First-principles data

We ran r2SCANh on ScGa3Nb12O36 (Cm) and found that its formation enthalpy is -2.76 eV per atom.
When YRh2 (Fd-3m) is calculated with r²SCAN, the shear elastic modulus is 67 GPa and the tensile modulus is 176 GPa.
When a (10$\bar{1}$) slab of monoclinic RuGe$_{2}$ (C2/m) is calculated with r²SCAN, the r2SCAN molecular adsorption energy of H$_{2}$O is -0.36 eV.
When monoclinic FePS (P2$_{1}$/c) is calculated with r²SCAN, the formation enthalpy is -0.46 eV per atom.